Simulation summary

Task: estimate the DFT (r2SCAN) result for N2 Na2 Zr1 (P-3m1).
Answer: phonon-limited resistivity at 300 K along the best direction in r2SCAN 20.74 μΩ cm

Q: What does DFT (r2SCAN) give for Sc2SnI2 (R-3m)?
A: The shear modulus is 10 GPa and the Young's modulus is 25 GPa.

Q: What does r2SCAN+rVV10 give for a La2 S2 Te1(0001) slab (P-3m1)?
A: The surface energy is 0.61 J/m2.

Task: estimate the DFT (r2SCAN) result for Mn3Pd5 (Cmmm) (wavelength: 827, thickness: 10).
Answer: least plasma energy over polarisations 4.48 eV, ratio of the second-greatest to the greatest of the three principal plasma energies 0.99, reflectance at 827 nm 50 %, plasmonic quality −ε1/ε2 at 827 nm 0.00, lightness L* 83 and redness a* -2